We ran DFT (r2SCAN) on MoWSiGe3 (Amm2, orthorhombic) and found that its electron-phonon coupling parameter is 0.120 and its electron MFP at 300 K is 27.35 nm. We ran DFT-PBEsol on intermetallic Cu3In (Pm-3m, cubic) and found that its electron-phonon coupling parameter is 0.312 and its electron MFP at 300 K is 15.79 nm.